DFT results

Crystal	Symmetry	System	Theory	Result
orthorhombic Ba2Bi3	Immm	+2% (001) biaxial strain	r2SCAN+D3(BJ)	density of states within about 0.2 eV of the Fermi energy 0.459 states/eV per atom; elastic strain energy 7.857 meV per atom; direction-averaged in-plane stress σip (positive for tension) 1.591 GPa
trigonal Sr2SnSe3	P-3m1	-	HSE06	theoretical minimum direct band gap 1.935 eV
tetragonal PdAl5	I4/mcm	-	r2SCAN+SOC	V/N 16.8 A^3/atom
rhombohedral TlSnBr3	R-3	in the unit cell of TlSnCl3	r2SCAN0	theoretical bandgap 3.95 eV